With B2GP-PLYP-D3(BJ)//ωB97X-D3(BJ), we obtain for the gas-phase dissociative ionization e⁻ + Al(tBu) → Al + tBu⁺ + 2 e⁻ (remark: not checked against measurements) a thermodynamic energy threshold E_thr at 0 K of 9.15 eV.
Calculations on a freestanding 0.54-nm-thick (100)-oriented thin film of copper in Fm-3m (conduction along [001] at 300 K, 3 atomic planes thick) with r2SCAN (remark: not checked against measurements) yield a width-normalized ballistic conductance of 8.28 G₀/nm, a conductance per unit cross-section in the ballistic limit of 1.20 ×10¹⁵ S/m², a ballistic conductance per unit area relative to bulk of 1.08 and a conductivity relative to bulk at the same constant relaxation time of 1.05.
With scalar-relativistic r²SCAN, we obtain for a single gas-phase pair of neutral Mg and Fe atoms (state: lowest found, ratio: interaction energy / unscreened nuclear repulsion energy) (remark: not checked against measurements) a Coulomb screening function at an internuclear distance of 0.15 Å of 0.355, a Coulomb screening function at an internuclear distance of 0.2 Å of 0.270, a Coulomb screening function at an internuclear distance of 0.25 Å of 0.213, a Coulomb screening function at an internuclear distance of 0.3 Å of 0.173, a Coulomb screening function at an internuclear distance of 0.35 Å of 0.136 and a Coulomb screening function at an internuclear distance of 0.4 Å of 0.107.
With r²SCAN-D4/SMD//B3LYP-D4, we obtain for the wet-etch step in which HBr in water breaks the Ti-O bond of the TiO2 cluster model Ti(OH)3-OTi(OH)3 (pathway with the new ligand coordinating to the metal first, 3 additional explicit waters, preformed etchant complex at 1 mol/L) (remark: this method missed its lab check; includes the metal's uptake of water; the metal may hold too few waters; forms with a further bridge, which can be much lower, were left out) a reactant-complex free energy at 25 °C, referenced to the free reactants of -22.4 kJ/mol, a G(TS1) − G(separated reactants) for Ti–Br bond formation with H transfer at 25 °C of 28.6 kJ/mol, a ΔG(separated reactants → intermediate) at 25 °C, with the bond still intact and a new ligand other than water on the metal of 16.6 kJ/mol, a ΔG‡(TS2) with respect to the separated reactants for Ti–O bond scission at 25 °C of 35.5 kJ/mol and a ΔG of the product complex vs. separated reactants (25 °C) of 28.5 kJ/mol.
Calculations on cleavage on the (10-11) plane of Al2O3 in R-3c (corundum-type structure, cut between atomic planes 0.44 Å apart, with O outermost on both sides) with r2SCAN (remark: on a k-mesh that may miss the band edges) yield a computed Eg with the two halves rigidly pulled apart by 1.05 Å of 3.80 eV, a computed Eg with the two halves rigidly pulled apart by 1.4 Å of 2.98 eV, a computed Eg with the two halves rigidly pulled apart by 1.9 Å of 2.27 eV, a computed Eg with the two halves rigidly pulled apart by 2.6 Å of 1.86 eV and a computed Eg with the two halves rigidly pulled apart by 3.6 Å of 1.79 eV.
Calculations on an In atom (bonded to 6 O; 3.15 Å from the defect) at interstitial H (charge -1; as a hydroxyl; nearest metals Ga at 2.4 Å, Ga at 2.4 Å, Zn at 2.5 Å, In at 3.1 Å and In at 3.2 Å) in amorphous phase of InGaZnO4 (3 K/ps quench) with HSE06 on r²SCAN geometries (remark: such values missed their lab check, which had only other elements; a learned potential made the glass; metals trap two of the electrons, and in HSE06 such forms are almost never as stable as charge +1; includes a lasting rearrangement of the glass) yield a QCC C_Q for In-115 of 275 MHz.
Calculations on the reaction C3H9OSi* + H* → C3H10OSi at a full inhibitor layer of (dimethylamino)trimethylsilane (bound by SiMe3(NMe2) + H* → SiC3H9* + C2H7N; 2.8 per nm²) on Cu2O(100) with 5.6 bridging OH per 100 Å² (model for the native oxide on copper) (surface cell area 1.43 nm²) with transition-state theory on optB88-vdW//r²SCAN+rVV10 (remark: r2SCAN+rVV10 missed its lab check on layers' densities and losses; with estimated vibrations) yield an Arrhenius activation energy of the gaseous product's desorption step, 250 °C of 1.07 eV and a log10(k_des/s⁻¹) of the gaseous product at 250 °C of 7.9.
Calculations on the reactant complex of the gas-phase insertion Pt(CH3)2(cod) + SiF2 → Pt(SiF2CH3)(CH3)(cod) (singlet; cod: 1,5-cyclooctadiene) with ωB97X-D3(BJ) yield a Pt–C separation for the bond that undergoes scission in the reaction of 2.06 Å, a Mayer bond order of the reaction's scissile Pt–C bond of 0.96, a distance between the Pt and Si atoms that become bonded in the reaction of 2.65 Å, a MBO(Pt–Si) for the bond formed during the reaction of 0.62, a distance between the Si and C atoms that become bonded in the reaction of 3.15 Å and a MBO(Si–C) for the bond formed during the reaction of 0.04.
With B2GP-PLYP-D3(BJ)//ωB97X-D3(BJ), we obtain for the gas-phase dissociation PH2(SMe) → PH(SMe) + H (remark: not checked against measurements) a 0 K bond dissociation energy of 3.04 eV.
With ωB97M-V//ωB97X-D3(BJ), we obtain for gas-phase Fe(CO)(NO)⁺ production via e⁻ + Fe(CO)(NO)2 → Fe(CO)(NO)⁺ + NO + 2e⁻ (remark: not checked against measurements; spin-contaminated; a ground state's spin is unsure) a thermodynamic energy threshold E_thr at 0 K of 8.94 eV.
With LAK on r²SCAN geometries, we obtain for a Ga atom (bonded to 4 O; 3.79 Å from the defect) at an O vacancy (charge +2; the missing O was bonded to 2 Ga; nearest metals Ga at 2.4 Å, Ga at 2.7 Å, Ga at 3.0 Å, Ga at 3.3 Å and Ga at 3.5 Å) in amorphous Ga2O3 (remark: such values missed their lab check; a learned potential made the glass) a ⁷¹Ga quadrupole coupling constant (C_Q) of 19.8 MHz.
With ωB97M-V//r²SCAN+rVV10 with a CCSD(T) cluster correction, we obtain for the reaction SiH2(g) + Cl* → SiH2Cl* (insertion in a surface bond) at a surface Si atom on Cl-terminated Si(001)-(2×1) (2.36 nm² supercell) (remark: not checked against measurements; a structure isn't fully relaxed) an E(product) − E(separated reactants) of -2.69 eV.